r2SCAN shifted to the HSE06 gap predicts that CsKSnO3 (C2/c) has an onset of direct absorption at 1 per μm of 4.09 eV, a calculated onset above band gap of 0.28 eV, an onset of direct absorption at 10 per μm of 5.00 eV, a direct absorption at 589 nm of 0.00 per μm and an efficiency of an ideal solar cell 0.5 μm thick by direct absorption of 0.1 %.
r2SCAN gives KAgRe2O8 (C2/m, no. 12) an energy of formation of -1.69 eV per atom.
r2SCAN predicts that Co2AuSn4 (R-3m, no. 166) has a states at the Fermi level per eV per atom of its element (Co 3d) of 0.84, a states at the Fermi level per eV per atom of its element (Au 5d) of 0.092, a states at the Fermi level per eV per atom of its element (Sn 5s) of 0.038 and a states at the Fermi level per eV per atom of its element (Sn 5p) of 0.29.
r2SCAN predicts that Sr2Rh4CuSb3 (P-4m2, no. 115) has a volume of 20.9 Å³ per atom.